Calculated properties

Formula & Functional & Remark & Reaction energy (each species adsorbed separately) [eV] \\
\hline
the reaction IrCl3* + Si* → IrCl2* + SiCl* on Ir(111) & rev-vdW-DF2 & this method puts whole depositions too far uphill; a bond is so stretched that an adsorbate may be little more than its pieces & -0.80 \\